We ran r2SCAN meta-GGA on ZrIn₅ (space group #8) and found that its atomic volume is 24.2 Å^3/atom. When ScZrSi2 (space group Amm2) is calculated with r2SCAN meta-GGA, the 3d-projected electron count per Sc site in the occupied bands is 2.0, the mean energy of the filled scandium 3d states measured from the Fermi level is -1.88 eV, the 4d-projected electron count per Zr site in the occupied bands is 3.3, the mean energy of the filled zirconium 4d states measured from the Fermi level is -2.19 eV, the 3p-projected electron count per Si site in the occupied bands is 3.0 and the mean energy of the filled silicon 3p states measured from the Fermi level is -3.46 eV. When CsRbGeTeS₂ (space group #12) is calculated with r2SCAN+rVV10 shifted to the HSE06 gap, the n∞ is 2.03, the ε∞ is 4.14, the index of refraction at 589 nm is 2.14, the optical anisotropy Δn in the long-wavelength limit is 0.222, the birefringence at a wavelength of 589 nm is 0.299 and the optical absorption edge at 1 μm⁻¹ (direct transitions only) is 2.84 eV. When Pd2Pt7CuSb2 (space group Cmmm) is calculated with r2SCAN meta-GGA, the ⟨V_Bader⟩(Pd) is 15.5 Å3, the ⟨V_Bader⟩(Pt) is 17.3 Å3, the ⟨V_Bader⟩(Cu) is 10.2 Å3 and the ⟨V_Bader⟩(Sb) is 16.4 Å3. We ran r2SCAN+rVV10 shifted to the HSE06 gap on C₈H₇CuIN₃ (space group #2) and found that its n∞ is 1.97, its ε∞ is 3.90, its index of refraction at 589 nm is 2.09, its optical anisotropy Δn in the long-wavelength limit is 0.392, its birefringence at a wavelength of 589 nm is 0.483 and its optical absorption edge at 1 μm⁻¹ (direct transitions only) is 2.67 eV. We ran r2SCAN+rVV10 on ordered CsBr₀.₂₅Cl₀.₇₅ (space group #65) and found that its closest Cs–Cl contact distance is 3.44 Å and its closest Cs–Br contact distance is 3.56 Å. We ran r2SCAN meta-GGA on Sr₂RhPdAl₆ (space group #166) and found that its bare plasma frequency ωpl is 2.61 eV, its r.m.s. Fermi speed is 3.77 ×10⁵ m/s, its ρ0 × λ is 29.0 ×10⁻¹⁶ Ω m², its minimum plasma frequency is 2.51 eV, its highest plasma frequency ωp in any direction is 2.79 eV and its resistivity scaling figure of merit ρλ for the best axis is 25.8 ×10⁻¹⁶ Ω m². When ScNb₂O₆ (space group #14) is calculated with r2SCAN meta-GGA, the magnetization M is 0.10 μ_B/atom. When NiAsTe (space group #14) is calculated with r2SCAN meta-GGA, the Im ε_inter at ħω = 3 eV is 17 and the Im ε_inter at ħω = 5 eV is 7.4. We ran r2SCAN meta-GGA on Sc₃Ni₈Au (space group #160) and found that its ΔEf is -0.46 eV per atom. We ran r2SCAN+rVV10 on LiPbMgCl₅ (space group #15) and found that its 6s-projected electron count per Pb site in the occupied bands is 2.0, its centroid of the occupied Pb 6s PDOS (E_VBM = 0) is -5.87 eV, its 6p-projected electron count per Pb site in the occupied bands is 1.1, its 3p-projected electron count per Cl site in the occupied bands is 5.7 and its centroid of the occupied Cl 3p PDOS (E_VBM = 0) is -1.41 eV. When BaGe2F6 (space group C2/c) is calculated with HSE06 hybrid DFT, the calculated band-gap energy is 5.74 eV. We ran r2SCAN meta-GGA on YGa₃ (space group #194) and found that its density of states at the Fermi level is 0.25 per eV per atom. When Ti₂Sn₃O₁₀ (space group #35) is calculated with r2SCAN meta-GGA, the energy offset between the first and second valence bands is 0.13 eV. We ran r2SCAN meta-GGA on Nb₃Ru₄Zn (space group #139) and found that its spectral reflectance R(λ) at 450 nm is 58 %, its spectral reflectance R(λ) at 550 nm is 60 %, its spectral reflectance R(λ) at 633 nm is 59 % and its spectral reflectance R(λ) at 650 nm is 59 %. We ran r2SCAN meta-GGA on MgCu₅Ga₂ (space group #123) and found that its elastic stiffness constant C11 is 216 GPa, its elastic stiffness constant C12 is 33.8 GPa, its elastic stiffness constant C13 is 111 GPa, its elastic stiffness constant C33 is 131 GPa, its elastic stiffness constant C44 is 89.5 GPa and its elastic stiffness constant C66 is 14.3 GPa.